crystal & symmetry & method & remark & enthalpy of mixing ΔH$_{mix}$ from the P21/c end members TeSe$_2$O$_6$ and TiSe$_2$O$_6$ [meV/atom] \\
\hline
TiTeSe$_4$O$_{12}$ & P$\bar{1}$ & DFT-LDA & doubtful: it includes the strain energy of another functional's geometry & 0.039 \\